When Sb substituting for Hf in cubic Hf3N4 [I-43d] (1 in 12) is calculated with r²SCAN, the energy of substitution is 7.65 eV.

When a magnesium-for-cadmium substitution (site 5 of 5) in Cd5Zn2Se3Te4 [P1] (substituted fraction x = 1/10) is calculated with HSE06, the energy of substitution is -1.07 eV.

We ran r²SCAN on a nitrogen-for-oxygen substitution (next to 1 Ga and 1 Nb) in Ba2GaNbO6 [P4/mmm] (substituted fraction x = 1/24) and found that its energy of substitution is 5.46 eV.

When a sodium-for-indium substitution (11-fold site) in Ni2In3 [P-3m1] (substituted fraction x = 1/27) is calculated with PBEsol, the energy of substitution is 1.13 eV.